Simulation summary

## La2CoIrN (space group P4/mmm)
r²SCAN results
orbital-resolved DOS at E_F for La 5d (eV⁻¹ per La atom): 0.17
orbital-resolved DOS at E_F for La 4f (eV⁻¹ per La atom): 0.034
orbital-resolved DOS at E_F for Co 3d (eV⁻¹ per Co atom): 0.72
orbital-resolved DOS at E_F for Ir 5d (eV⁻¹ per Ir atom): 0.35
orbital-resolved DOS at E_F for N 2p (eV⁻¹ per N atom): 0.091